formula & system & method & remark & final-state energy, E_FS, with the bare neutral site and H₂ in the gas phase as the energy zero [eV] \\
\hline
an O vacancy near the interface of GeO2 on Ge(001) (model 2) & 1.5 Å into the Ge from interface 1, total charge 0, reaction: Ge-Ge + H2 → Ge-H + H-Ge & r2SCAN meta-GGA & one path at one site in one model; the products have a lower arrangement; not checked against measurements & 1.21 \\
O vacancy near the interface of SiO₂ on polar Al₀.₂₅Ga₀.₇₅N surfaces & 5.9 Å into the amorphous SiO2 from interface 1, the metal face, (0001), of Al0.25Ga0.75N against SiO2, total charge 0, reaction: among the atoms of Si-Si + H2, a step that breaks H-H and forms Si-H and Si-H & HSE06 hybrid DFT & one path at one site in one model; may include a change elsewhere in the stack; not checked against measurements & -2.75 \\
near-interface Hf-O bond (regular, non-defective) in the HfO₂/GaAs(110) stack & 1.8 Å into the amorphous HfO2 from interface 1, the upper (110) face of GaAs against HfO2, total charge 0, reaction: Hf-O + H2 → Hf-H + H-O & HSE06 hybrid DFT & one path at one site in one model; the products have a lower arrangement; not checked against measurements & 1.30 \\